Computed values

crystal; space group; case; functional; remark; result
Ga3Li3As4O12; P21212; neutral missing Ga atom, Ga-rich; r²SCAN; -; defect formation energy 6.4 eV
HfReO4(AsO4); P21/m; (001) surface; r2SCAN+rVV10; -; surface energy 0.1 J/m2
Ga14InSbO24; P1; (110) surface; r²SCAN; -; surface energy 0.5 J/m2
Ba3Ca2As2Te2; R-3m; -; r2SCAN+rVV10; -; bulk modulus 36 GPa
IrAl5Ga2O12; P-1; -; HSE; -; calculated band gap 3.4 eV
ThIBr3; C2/m; (001) surface; HSE06, as a correction to r2SCAN+rVV10; the crystal distorts in a learned potential; "ionisation energy by HSE06 7.29 eV; electron affinity by HSE06 3.67 eV"
SnCa4Se2S3; P4/nmm; -; r²SCAN; -; electronic permittivity by r2SCAN 11.06
Sr2Th3Si3C; P63/mcm; -; r²SCAN; -; "shear modulus 37 GPa; Young's modulus 95 GPa"